At the DFT-HSE06 level, KRbU2O6 (Fm-3m) shows a calculated VBM–CBM gap of 3.45 eV.
At the HSEsol level, the (010) surface of AgCuNiSn (Ama2) (8.9 Å film) shows a calculated VBM–CBM gap of 0.00 eV.